Computed values

| Crystal | Symmetry | Functional | Result |
|---|---|---|---|
| NaCrTiS4 | Cm | LDA | largest local magnetic moment (spin contribution) 2.553 μB |
| NbNiPt intermetallic | C2/c, #15 | HSE06 | V/N 14.3 Å3/atom |